First-principles data

compound & symmetry & system & theory & WF [eV] \\
\hline
TiNiGe & Pnma & (010) surface, 7.4 Å film & r²SCAN & 4.46 \\
monoclinic GaIr2Ti8(110) surface & C2/m, no. 12 & 8.2 Å thick film & EV93 & 3.03 \\
tetragonal MoTa(100) surface & P4/nmm, no. 129 & 9.6 Å thick film & DFT-LDA & 3.53 \\
orthorhombic SnLa2Se5(100) surface & Pbam, no. 55 & 12.1 Å thick film & r²SCAN & 5.49 \\
rhombohedral Ag2LaCa2Ge2(11-20) surface & R-3m, no. 166 & 4.6 Å thick film & r²SCAN+SOC & 3.06 \\
tetragonal BiHfMg(100) surface & P4/nmm, no. 129 & 6.5 Å thick film & r²SCAN & 3.96 \\
La3Ag2Al4 & C2/m & (110) surface, 8.5 Å film & MS0 & 3.22 \\
tetragonal RhIr2Fe(100) surface & I4/mmm, no. 139 & 7.6 Å thick film & GGA-PBEsol & 5.18 \\